monoclinic YScTa2Ir4P4 (Pm); PBEsol; formation energy -0.8 eV per atom
tetragonal intermetallic CaSc4Ga5 (P4/mmm); r²SCAN+D3(BJ); formation energy -0.6 eV per atom
orthorhombic palladium gallium germanide Pd8GaGe2 (Immm); PBEsol; formation energy -0.5 eV per atom
tetragonal Pb4GeTe5 (I4); r²SCAN; formation energy -0.4 eV per atom
orthorhombic intermetallic PdPtCuAl (Fmmm); PBEsol; formation energy -0.7 eV per atom
monoclinic intermetallic Ag6ZnGa5 (C2/m); PET-OMAD-S (machine-learned potential); formation energy 0.0 eV per atom
Li2TlAsI6 (R-3); MS2 (remark: doubtful: it includes the strain energy of another functional's geometry); formation energy -0.8 eV per atom
monoclinic yttrium scandium nitride YSc5N6 (P2/m); PET-MAD-S 1.6 (machine-learned potential); formation energy -2.2 eV per atom
hexagonal lanthanum zinc silicide LaZnSi (P-6m2); PET-OMAD-S (machine-learned potential); formation energy -0.6 eV per atom
tetragonal strontium silver telluride SrAg2Te2 (I4/mmm); HSE06 (remark: doubtful: it includes the strain energy of another functional's geometry); formation energy -0.8 eV per atom
monoclinic Zr2S3Se (C2/m); r²SCAN+rVV10; formation energy -1.8 eV per atom
monoclinic Mg2MnCdS2Te2 (Cm); SevenNet-0 (machine-learned potential); formation energy -0.8 eV per atom
tetragonal Cs3Ag2Cl3Br2 (I4/mmm); LDA (remark: doubtful: it includes the strain energy of another functional's geometry); formation energy -1.5 eV per atom
tetragonal intermetallic Ag4CuZn5 (P4/mmm); PET-MAD-S 1.6 (machine-learned potential); formation energy -0.1 eV per atom
orthorhombic Ga2NP (Pmc21); PBEsol; formation energy -0.3 eV per atom
tetragonal strontium tantalum oxide Sr2TaO4 (I4/mmm); N12 (remark: doubtful: it includes the strain energy of another functional's geometry); formation energy -2.7 eV per atom